* clean silicon (001) surface with a 2×1 reconstruction, reaction SiH4(g) → SiH3* + H* (dissociative adsorption; SiH3 goes to the Ge atom and H to the Si atom) at neighbouring atoms of two dimers in one row (bare Si and bare Ge), cell cross-section 2.36 nm² parallel to the surface: r²SCAN+rVV10 (remark: a state with two lone dangling bonds may have a lower, spin-polarized form) length of the new Si-Ge bond in the product 2.37 Å, length of the new H-Si bond in the product 1.49 Å